{"formula": "YRu2GeP", "sg": "I4mm", "xc": "DFT (r2SCAN)", "lattice constant a [Å]": 4.125, "lattice constant c [Å]": 9.730}
{"formula": "Zr2ZnGa3", "sg": "R-3m", "xc": "DFT (r2SCAN)", "lattice constant a [Å]": 5.259, "lattice constant c [Å]": 12.64}
{"formula": "Sr2PdAg", "sg": "P4/mmm, tetragonal", "case": "Mg-for-Sr substitution (Mg_{Sr}), 1/16 substitution", "xc": "DFT (r2SCAN)", "lattice constant a [Å]": 3.753, "lattice constant c [Å]": 7.651, "mean distance from the doped site to its 14 nearest neighbours [Å]": 3.286, "change in volume per atom [%]": -1.626}
{"formula": "M'-type YTaO4", "case": "Rh-for-Y substitution (Rh_{Y}), 1/4 substitution", "xc": "hybrid DFT (HSE06)", "lattice constant a [Å]": 4.968, "lattice constant b [Å]": 5.687, "lattice constant c [Å]": 5.221, "mean distance from the doped site to its 8 nearest neighbours [Å]": 2.358, "change in volume per atom [%]": 0.127}
{"formula": "Ti2Pt2GeSi", "sg": "Pm, monoclinic", "case": "As-for-Si substitution (As_{Si}) (site 3 of 4), 1/8 substitution", "xc": "DFT (r2SCAN)", "lattice constant a [Å]": 10.24, "lattice constant b [Å]": 4.180, "lattice constant c [Å]": 10.24, "mean distance from the doped site to its 4 nearest neighbours [Å]": 2.592, "change in volume per atom [%]": 0.329}
{"formula": "Cs3MoO3F3", "sg": "R3, rhombohedral", "case": "Ta-for-Mo substitution (Ta_{Mo}), 1/4 substitution", "xc": "hybrid DFT (HSE06)", "lattice constant a [Å]": 6.812, "lattice constant c [Å]": 16.54, "mean distance from the doped site to its 3 nearest neighbours [Å]": 1.865, "change in volume per atom [%]": 0.743}
{"formula": "6R-TaSe2", "sg": "R3m, rhombohedral", "case": "As-for-Se substitution (As_{Se}) (site 1 of 4), 1/16 substitution", "xc": "r²SCAN+D3(BJ)", "lattice constant a [Å]": 3.466, "lattice constant c [Å]": 37.74, "mean distance from the doped site to its 3 nearest neighbours [Å]": 2.560, "change in volume per atom [%]": -0.339}
{"formula": "La3CuSiS7", "sg": "P63", "case": "As substituting for S (site 3 of 3), 1 in 28", "xc": "DFT (r2SCAN)", "lattice constant a [Å]": 10.38, "lattice constant c [Å]": 5.859, "mean distance from the doped site to its nearest neighbour [Å]": 2.325, "change in volume per atom [%]": 0.375}